Calculated properties

We ran LDA on r2SCAN+rVV10 geometries on a free-standing (110) slab of polar orthorhombic (Pca21) HfO2 with 8 cation layers (polar c axis, coverage of 1 H2O per 36 Å² on each face) (remark: not checked against measurements; sensitive to the arrangement of H) and found that its unsigned vacuum potential jump ΔV_vac between opposite faces is 0.01 eV. When a free-standing ZrO2 slab (parent phase: tetragonal P42/nmc, orientation: (101), cation layers: 5) (indexed with a = 3.6 Å, b = 3.6 Å, c = 5.2 Å, coverage of 3 NH3 per 45 Å² on each surface) is calculated with LDA on r2SCAN+rVV10 geometries (remark: not checked against measurements; it may have no barrier to the lower form; sensitive to the arrangement of H; only metastable), the unsigned vacuum potential jump ΔV_vac between opposite faces is 0.00 eV.